DFT results

r2SCAN predicts that tetragonal Y₂Au₄CdIn (No. 123) has a unscreened plasma energy of free electrons of 6.11 eV, a lowest plasmon of 11.60 eV, a plasmonic quality −ε1/ε2 at 633 nm of 1.5, a sunlight absorbed by an opaque piece of 27 %, a daylight through a 10 nm film of 42 % and a width of hyperbolic range of 0.00 eV.
r2SCAN+rVV10 gives orthorhombic SrGeBi (No. 63) a unscreened plasma energy of free electrons of 3.78 eV, a least unscreened plasma energy over polarisations of 2.72 eV, a lowest plasmon of 12.35 eV, a plasmonic quality −ε1/ε2 at 633 nm of 0.29, a sunlight absorbed by an opaque piece of 42 % and a daylight through a 10 nm film of 38 %.
r2SCAN predicts that orthorhombic Ca₂Ir₃Al₉ (No. 63) has a unscreened plasma energy of free electrons of 3.38 eV, a least unscreened plasma energy over polarisations of 2.45 eV, a lowest plasmon of 2.00 eV, a width of clear window above plasmon of 0.00 eV, a sunlight absorbed by an opaque piece of 49 % and a daylight through a 10 nm film of 45 %.
r2SCAN gives orthorhombic La₃Mg₃Al₈ (No. 71) a unscreened plasma energy of free electrons of 2.89 eV, a least unscreened plasma energy over polarisations of 2.23 eV, a lowest plasmon of 12.81 eV, a plasmonic quality −ε1/ε2 at 633 nm of 0.05, a sunlight absorbed by an opaque piece of 38 % and a daylight through a 10 nm film of 16 %.
r2SCAN predicts that monoclinic Sr₃Rh₃P (No. 12) has a unscreened plasma energy of free electrons of 2.08 eV, a least unscreened plasma energy over polarisations of 1.84 eV, a lowest plasmon of 11.21 eV, a sunlight absorbed by an opaque piece of 53 %, a daylight through a 10 nm film of 30 % and a width of hyperbolic range of 0.00 eV.
r2SCAN predicts that hexagonal TiRh₃ (No. 194) has a unscreened plasma energy of free electrons of 5.16 eV, a least unscreened plasma energy over polarisations of 4.85 eV, a lowest plasmon of 10.23 eV, a sunlight absorbed by an opaque piece of 35 %, a daylight through a 10 nm film of 7 % and a width of hyperbolic range of 0.00 eV.
r2SCAN predicts that tetragonal Sc₆RuRh (No. 139) has a unscreened plasma energy of free electrons of 2.19 eV, a least unscreened plasma energy over polarisations of 2.13 eV, a lowest plasmon of 12.70 eV, a sunlight absorbed by an opaque piece of 47 %, a daylight through a 10 nm film of 33 % and a width of hyperbolic range of 0.00 eV.
r2SCAN predicts that orthorhombic HfRhSi₂ (No. 63) has a unscreened plasma energy of free electrons of 4.20 eV, a least unscreened plasma energy over polarisations of 2.88 eV, a lowest plasmon of 20.08 eV, a sunlight absorbed by an opaque piece of 44 %, a daylight through a 10 nm film of 27 % and a width of hyperbolic range of 0.00 eV.